Calculated properties

* Zn2SnO4 (P4122) with a 1.56% Cl fraction on the O sublattice (7.7×10²⁰ cm⁻³), periodic array of neutral dopants, site beside 3 Zn and 1 Sn, at the undoped r2SCAN lattice, no spin-orbit coupling: DFT-r2SCAN (remark: the same calculation in HSE06 missed its lab check) optical effective mass along the c axis (undoped host, rigid bands, same electron concentration) 0.403 mₑ, m*_opt ⊥ c (undoped host, rigid bands, same n) 0.397 mₑ
* (110) facet of CuCl, reaction Cu* + Cl* + 2 SMe2(g) → Cu vacancy + CuCl(SMe2)2(g) at a top Cu atom (originally bonded to 3 Cl), periodic surface cell, 1.60 nm² in area: rev-vdW-DF2//r2SCAN+rVV10 (remark: not checked against measurements; the whole slab distorted, so it may not be the real surface) overall reaction energy per atom removed 0.16 eV
* tetragonal barium metatitanate, Rh_{Ti}: DFT-HSE06 (remark: the perfect host is probably unstable at 0 K; less sure for a partly filled d or f shell; a charge may not be stable; the carriers may be the host's own; the host's gap is unsure) (3+/2+) charge transition level above the VBM 0.20 eV
* amorphous phase of In-Ga-Zn-O with 3:2:1 cation stoichiometry, O atom (bonded to 3 In; 1.79 Å from the defect) at an O vacancy (charge +2; the missing O was bonded to 4 In; nearest metals In at 2.2 Å, In at 2.4 Å, In at 2.5 Å, In at 2.5 Å and In at 3.0 Å): HSE06 on r2SCAN geometries (remark: such values missed their lab check; a learned potential made the glass) ¹⁷O C_Q 4.90 MHz
* amorphous In-Zn oxide (In:Zn = 2:1), O atom (bonded to 2 In and 2 Zn; 3.41 Å from the defect) at an O vacancy (charge 0; the missing O was bonded to 3 In and 1 Zn; nearest metals In at 2.0 Å, In at 2.1 Å, In at 2.5 Å, Zn at 2.8 Å and In at 3.0 Å): DFT-r2SCAN (remark: not checked against measurements; a learned potential made the glass; it may ionize in a larger cell; with the core hole its sign may differ) O 1s XPS binding energy shift (initial-state approximation) referenced to the mean of all O sites in the defect-free film 0.31 eV, initial-state O 1s core-level binding energy shift relative to the same atom in the defect-free structure -0.21 eV
* non-crystalline In-Ga oxide of metal composition In:Ga = 1:2, O atom (bonded to 2 In and 1 Ga; 2.98 Å from the defect) at an O vacancy (charge +2; the missing O was bonded to 1 In and 2 Ga; nearest metals Ga at 1.7 Å, Ga at 2.0 Å, In at 2.5 Å, Ga at 3.0 Å and Ga at 3.0 Å): DFT-r2SCAN (remark: such values missed their lab check; a learned potential made the glass) ¹⁷O C_Q 5.05 MHz, electric-field-gradient (EFG) asymmetry η 0.33
* amorphous Ga-Zn oxide (Ga:Zn = 2:1), O atom (bonded to 3 Ga at 1.91 to 1.93 Å), defect-free, quenched sample 8: LAK on r2SCAN geometries (remark: such values missed their lab check; a learned potential made the glass) ¹⁷O C_Q 5.97 MHz
* bare rutile-phase SnO2 (110) substrate, C atom (in C5H7O2; bonded to O and 2 C; one of 2 alike) of reacted acetylacetone (enol) (split into C5H7O2 (on Sn) and H (on O)), at a coverage of 0.78/nm²: r2SCAN+rVV10 (remark: other products may be lower) bond distance R(C–O) 1.30 Å, shortest C–C bond length 1.39 Å, largest bonded C–C distance 1.49 Å, vertical offset Δz from the highest non-H atom of the pre-adsorption surface 1.5 Å